GeHg2P4Si [I-4] by DFT (r2SCAN) -> LTC in the direction of easiest heat flow at 300 K from the phonon Boltzmann equation at the r2SCAN level 2.74 W/(m K)
GaInP2S8 [P222] by r²SCAN+rVV10 -> V/N 27 Å³/atom
Ta2Si [I4/mcm] by DFT (r2SCAN) -> V/N 16 Å³/atom
Co2Fe9 [C2/m] by DFT (r2SCAN) -> enthalpy of formation -0.1 eV atom⁻¹
CaNiAs2O7 [P-1], (010) surface by r²SCAN+U -> surface energy per unit area 0.4 J/m²
Br9Cr2Cs3 [P63/mmc] by r²SCAN with the gap of HSE06, with independent particles -> film k at 248 nm 0.64, n (film, λ = 248 nm) 2.23
Ti2SiN [P63/mmc] by r²SCAN with the coupling to phonons -> Sommerfeld constant from r2SCAN with any spin-orbit coupling correction included 3.74 mJ/(mol K²)
Cs2Se5 [P212121] by hybrid DFT (HSE06) -> computed band-gap energy 1.7 eV